Simulation summary

Si–C bond cleavage in the SiC or SiCO cluster model Si(OH)$_3$-CH$_2$SiH$_3$ by HF$_2$⁻ in aqueous solution, 3 further explicit waters, etchant at 1 mol/L, associative path / PBE0-D3(BJ)/SMD//B3LYP-D4 (remark: this method missed its lab check) / Gibbs free energy of association of the separated reactants into the reactant complex at 25 °C: 8.6 kJ/mol
aqueous SiF$_3$-NHBH$_2$ + HF reaction (Si–N cleavage, SiBN cluster model), 3 further explicit waters, etchant at 1 mol/L, associative path / DLPNO-CCSD(T)/CBS//B3LYP-D4 plus ωB97M-V/SMD solvation (remark: this method missed its lab check) / Gibbs free energy of association of the separated reactants into the reactant complex at 25 °C: 29.0 kJ/mol / ΔG(separated reactants → TS1) for Si-F formation with 2 H transfers at 25 °C: 39.1 kJ/mol / relative free energy ΔG of the adduct IM1 at 25 °C (separated reactants taken as zero): 13.1 kJ/mol / Gibbs free energy change from the isolated reactants to the second transition state (involving 2 H transfers) at 25 °C: 48.7 kJ/mol / Gibbs energy ΔG of the 2nd intermediate (addition complex) relative to the infinitely separated reactants at 25 °C: 17.8 kJ/mol / G$_{rel}$ of the product complex (25 °C, reference: infinitely separated reactants): -30.1 kJ/mol
NH$_3$-assisted hydrolysis of the Si–C bond in Si(OSiH$_3$)(OH)$_2$-CH$_3$ (a low-k organosilicate cluster model) in aqueous solution, 3 further explicit waters, etchant at 1 mol/L, associative path / ωB97M-V/SMD//B3LYP-D4 (remark: this method missed its lab check) / Gibbs free energy of association of the separated reactants into the reactant complex at 25 °C: 21.8 kJ/mol / relative Gibbs energy of TS1 (Si-O bond forming and H transfer, 25 °C, separated reactants taken as zero): 62.3 kJ/mol / G$_{rel}$ of the intermediate (adduct, 25 °C, separated reactants as reference): 62.1 kJ/mol / free energy of the second transition state (Si–C bond breaking and hydrogen transfer) relative to the isolated reactants at 25 °C: 153.6 kJ/mol / G$_{rel}$ of the product complex (25 °C, reference: infinitely separated reactants): -72.3 kJ/mol
aqueous cleavage of the Si-C bond of SiF3-CH2SiH3 (a cluster model of SiC or SiCO) by water (helped by ethylenediamine), 3 further explicit waters, etchant at 1 mol/L, associative path / ωB97M-V/C-PCM//B3LYP-D4 (remark: this method missed its lab check) / Gibbs free energy of association of the separated reactants into the reactant complex at 25 °C: 33.9 kJ/mol / relative Gibbs energy of TS1 (Si-O bond forming and H transfer, 25 °C, separated reactants taken as zero): 32.7 kJ/mol / relative free energy ΔG of the adduct IM1 at 25 °C (separated reactants taken as zero): -28.5 kJ/mol / free energy of the second transition state (Si–O bond formation and hydrogen transfer) with respect to the isolated reactants at 25 °C: 15.9 kJ/mol / Gibbs energy ΔG of the 2nd intermediate (addition complex) relative to the infinitely separated reactants at 25 °C: 7.8 kJ/mol / free-energy level of the third transition state relative to the separated reactants, Si-C bond scission with H transfer, 25 °C: 109.5 kJ/mol
the aqueous cleavage of the Sc-N bond of ScF2(H2O)-NHSc(OH)2(H2O) (a cluster model of ScN) by H3PO4, 3 further explicit waters, etchant at 1 mol/L, a path on which the metal first binds the new group / PBE0-D3(BJ)/SMD//B3LYP-D4 (remark: this method missed its lab check; includes the metal's uptake of water; the metal may hold too few waters; forms with a further bridge, which can be much lower, were left out) / Gibbs free energy of association of the separated reactants into the reactant complex at 25 °C: -111.9 kJ/mol / activation free energy from the separated reactants to the first transition state (Sc–O bond formation) at 25 °C: -99.5 kJ/mol / Gibbs free energy of the intermediate (bond intact, new non-water ligand on the metal) relative to the separated reactants at 25 °C: -131.3 kJ/mol / Gibbs free energy ΔG at 25 °C of the second transition state, in which the Sc–N bond breaks and H is transferred, referenced to infinitely separated reactants: -80.3 kJ/mol / G$_{rel}$ of the product complex (25 °C, reference: infinitely separated reactants): -182.2 kJ/mol
aqueous Si(OH)$_3$-N(CH$_3$)SiH$_3$ + HF reaction (Si–N cleavage, SiCN cluster model), 3 further explicit waters, etchant at 1 mol/L, associative path / LC-ωPBE-D3(BJ)/SMD//B3LYP-D4 (remark: this method missed its lab check) / Gibbs free energy of association of the separated reactants into the reactant complex at 25 °C: 22.7 kJ/mol / activation free energy from the separated reactants to the first transition state (Si–F bond formation) at 25 °C: 40.3 kJ/mol / G$_{rel}$ of the intermediate (adduct, 25 °C, separated reactants as reference): -16.6 kJ/mol / Gibbs energy of the Si–N cleavage transition state (TS2) at 25 °C measured from the reactants at infinite separation: -3.2 kJ/mol / G$_{rel}$ of the product complex (25 °C, reference: infinitely separated reactants): -34.1 kJ/mol
cleavage of the Si–O bond by aqueous F⁻ in the SiH(GeH$_3$)$_2$-OH cluster model of SiGe, 3 further explicit waters, etchant at 1 mol/L, associative path / LC-ωPBE-D3(BJ)/SMD//B3LYP-D4 (remark: this method missed its lab check) / Gibbs free energy of association of the separated reactants into the reactant complex at 25 °C: 22.3 kJ/mol / activation free energy from the separated reactants to the first transition state (Si–F bond formation) at 25 °C: 48.0 kJ/mol / G$_{rel}$ of the intermediate (adduct, 25 °C, separated reactants as reference): 37.1 kJ/mol / G$_{rel}$ of the product complex (25 °C, reference: infinitely separated reactants): 96.1 kJ/mol
the aqueous cleavage of the Si-O bond of Si(OSiH3)3-OH (a cluster model of SiO2) by water (helped by ethylenediamine), 3 further explicit waters, etchant at 1 mol/L, associative path / ωB97M-V/C-PCM//B3LYP-D4 (remark: this method missed its lab check) / Gibbs free energy of association of the separated reactants into the reactant complex at 25 °C: -3.1 kJ/mol / relative Gibbs energy of TS1 (Si-O bond forming and H transfer, 25 °C, separated reactants taken as zero): 41.8 kJ/mol / relative free energy ΔG of the adduct IM1 at 25 °C (separated reactants taken as zero): 36.0 kJ/mol / Gibbs energy ΔG of the 2nd intermediate (addition complex) relative to the infinitely separated reactants at 25 °C: 25.6 kJ/mol / ΔG(TS3, H transfer) vs. separated reactants at 25 °C: 44.5 kJ/mol / ΔG(separated reactants → adduct IM3) at 25 °C: 36.5 kJ/mol
the aqueous oxidation of the Si-Si bond of SiF2-Si on an edge of a ten-atom cage cut from silicon and capped with H, as on a (100) face (a cluster model of silicon) by H2O2 with HCl, 3 further explicit waters, etchant at 1 mol/L, its parts already together, multistep oxidation / ωB97M-V/SMD//B3LYP-D4 (remark: this method missed its lab check) / Gibbs free energy of association of the separated reactants into the reactant complex at 25 °C: 28.8 kJ/mol / G$_{rel}$ of the intermediate (adduct, 25 °C, separated reactants as reference): 59.9 kJ/mol / Gibbs energy of the second transition state relative to the separated reactants (2 Si-O bonds form, Si-Si breaks, O-O breaks and H transfer, 25 °C): 72.7 kJ/mol / G$_{rel}$ of the product complex (25 °C, reference: infinitely separated reactants): -501.2 kJ/mol
aqueous oxidation of the Si-H bond of Si(SiH$_3$)F$_2$-H (a cluster model of silicon) by H$_2$O$_2$ with NH$_3$, 3 further explicit waters, etchant at 1 mol/L, its parts already together, multistep oxidation / ωB97M-V/SMD//B3LYP-D4 (remark: this method missed its lab check) / Gibbs free energy of association of the separated reactants into the reactant complex at 25 °C: 24.5 kJ/mol / relative Gibbs energy of TS1 (Si-O bond forming and H transfer, 25 °C, separated reactants taken as zero): 26.4 kJ/mol / G$_{rel}$ of the intermediate (adduct, 25 °C, separated reactants as reference): -15.9 kJ/mol / G$_{rel}$ of the product complex (25 °C, reference: infinitely separated reactants): -474.0 kJ/mol
aqueous Sn(OH)$_3$-OSn(OH)$_3$ + H$_3$PO$_4$ reaction (Sn–O cleavage, SnO$_2$ cluster model), no further explicit waters, etchant at 1 mol/L, a path on which the metal first binds the new group / ωB97M-V/C-PCM//B3LYP-D4 (remark: this method missed its lab check; includes the metal's uptake of water; the metal may hold too few waters; forms with a further bridge, which can be much lower, were left out) / Gibbs free energy of association of the separated reactants into the reactant complex at 25 °C: 5.5 kJ/mol / relative Gibbs energy of TS1 (Sn-O bond forming and H transfer, 25 °C, separated reactants taken as zero): -7.0 kJ/mol / G$_{rel}$ of the 1st intermediate (intact bond, new metal-bound group other than H2O, T = 25 °C, referenced to separated reactants): -51.0 kJ/mol / free energy of the second transition state (Sn–O bond formation and hydrogen transfer) with respect to the isolated reactants at 25 °C: 11.1 kJ/mol / relative Gibbs energy ΔG of INT2 (bond uncleaved, incoming non-water group bound to the metal, 25 °C, separated reactants as zero): -33.5 kJ/mol / ΔG(separated reactants → Sn-O cleavage TS3) at 25 °C: -32.6 kJ/mol
aqueous-phase oxidation of the silicon–germanium bond in SiH(GeH$_3$)(OH)-GeH$_3$ (a model cluster for SiGe) using H$_2$O$_2$ as the oxidant along with NH$_3$, 3 further explicit waters, etchant at 1 mol/L, its parts already together, multistep oxidation / ωB97M-V/C-PCM//B3LYP-D4 (remark: this method missed its lab check) / Gibbs free energy of association of the separated reactants into the reactant complex at 25 °C: 21.2 kJ/mol / relative Gibbs energy of TS1 (Si-O bond forming and H transfer, 25 °C, separated reactants taken as zero): 43.0 kJ/mol / G$_{rel}$ of the intermediate (adduct, 25 °C, separated reactants as reference): 33.9 kJ/mol / ΔG‡ of TS2 measured from the separated reactants at 25 °C (Ge–O formation with Si–Ge and O–O scission and H transfer): 49.1 kJ/mol / G$_{rel}$ of the product complex (25 °C, reference: infinitely separated reactants): -426.6 kJ/mol
water attack on cluster-modeled SiGe (Si(GeH$_3$)(OH)$_2$-GeH$_3$) with Si-Ge bond rupture in aqueous solution, 2 further explicit waters, in pure water, associative path / ωB97M-V/C-PCM//B3LYP-D4 (remark: this method missed its lab check) / Gibbs free energy of association of the separated reactants into the reactant complex at 25 °C: 8.7 kJ/mol / activation free energy from the separated reactants to the first transition state (Si–O bond formation) at 25 °C: 59.1 kJ/mol / relative free energy ΔG of the adduct IM1 at 25 °C (separated reactants taken as zero): 53.3 kJ/mol / Gibbs energy of the Si–Ge cleavage transition state (TS2) at 25 °C measured from the reactants at infinite separation: 78.4 kJ/mol / ΔG of the second intermediate vs. separated reactants (bond broken, new group bound to the center, 25 °C): 74.7 kJ/mol / ΔG(TS3, H transfer) vs. separated reactants at 25 °C: 84.6 kJ/mol
aqueous cleavage of the Si-O bond of Si-OH at a corner of the cube Si8O12, whose other corners bear H (a cluster model of SiO2) by H3PO4, 3 further explicit waters, etchant at 1 mol/L, associative path / LC-ωPBE-D3(BJ)/SMD//B3LYP-D4 (remark: this method missed its lab check) / Gibbs free energy of association of the separated reactants into the reactant complex at 25 °C: 12.3 kJ/mol / activation free energy from the separated reactants to the first transition state (Si–O bond formation) at 25 °C: 60.3 kJ/mol / relative free energy ΔG of the adduct IM1 at 25 °C (separated reactants taken as zero): 52.4 kJ/mol / Gibbs energy ΔG of the 2nd intermediate (addition complex) relative to the infinitely separated reactants at 25 °C: 65.5 kJ/mol / ΔG(separated reactants → Si-O cleavage TS3) at 25 °C: 69.6 kJ/mol / G$_{rel}$ of the product complex (25 °C, reference: infinitely separated reactants): 12.0 kJ/mol
breaking of the Ti-O bond of TiF$_3$-OSi(OH)$_3$ by water in aqueous solution (a model cluster for titanium silicate), 3 further explicit waters, in pure water, hydrolysis / LC-ωPBE-D3(BJ)/SMD//B3LYP-D4 (remark: this method missed its lab check; includes the metal's uptake of water; the metal may hold too few waters; forms with a further bridge, which can be much lower, were left out) / Gibbs free energy of association of the separated reactants into the reactant complex at 25 °C: -36.9 kJ/mol / G$_{rel}$ of the product complex (25 °C, reference: infinitely separated reactants): -16.1 kJ/mol
Zr–O bond cleavage in Zr(OH)$_3$-OZr(OH)$_3$ (ZrO$_2$ cluster model) by HF$_2$⁻ and NH$_4$⁺ in aqueous solution, 3 further explicit waters, etchant at 1 mol/L, its parts already together, a path on which the metal first binds the new group / ωB97M-V/C-PCM//B3LYP-D4 (remark: this method missed its lab check; includes the metal's uptake of water; the metal may hold too few waters; forms with a further bridge, which can be much lower, were left out) / Gibbs free energy of association of the separated reactants into the reactant complex at 25 °C: -99.0 kJ/mol / activation free energy from the separated reactants to the first transition state (Zr–F bond formation) at 25 °C: -92.7 kJ/mol / G$_{rel}$ of the 1st intermediate (intact bond, new metal-bound group other than H2O, T = 25 °C, referenced to separated reactants): -171.2 kJ/mol / free energy of the second transition state with respect to the isolated reactants, Zr–F bond making and Zr–O bond breaking, 25 °C: -137.5 kJ/mol / relative Gibbs energy ΔG of INT2 (bond uncleaved, incoming non-water group bound to the metal, 25 °C, separated reactants as zero): -212.9 kJ/mol / free energy at 25 °C of the third activated complex (2 hydrogen transfers) with the separated reactants taken as zero: -170.5 kJ/mol